DFT results

Formula & Symmetry & Theory & Density of states N(E) averaged over approximately EF ± 0.2 eV [states/eV per atom] \\
\hline
NbWSSe3 & P3m1 & HSE06+D3(BJ) & 0.336 \\